Calculations on the neutral sulfur vacancy (VS) (site 2 of 6) in trigonal MgHgZn4S6 in P3m1, No. 156 (36-atom supercell, referenced to the pure elements) with PBEsol+D3(BJ) (remark: doubtful: it includes the strain energy of another functional's geometry) yield a defect formation enthalpy ΔHf of 4.45 eV.